| Compound | System | Method | Remark | Absolute IR intensity A per cell (E-field perpendicular to the surface) [km/mol] |
|---|---|---|---|---|
| α-cristobalite SiO2(101) slab bearing 4.9 single silanols (≡Si-OH) per square nanometer of surface | band of the Si-O stretch of OH bonded to Si (mixed with the motion of the slab's own bonds; the lower in wavenumber of 2 such; 2 modes per cell) at the reacting site after the step O-SiMe3* + SiCl4 → O-SiCl3* + SiMe3Cl (earlier: SiMe3(NMe2) binds at O-H and loses NMe2 as HNMe2), lateral cell size 1.6 nm² | DFT (PBEsol) | not checked against measurements; the product may have lower forms | 100 |